First-principles data

YCmBr6 (Pn-3) | r²SCAN+rVV10 | calculated bandgap: 3.37 eV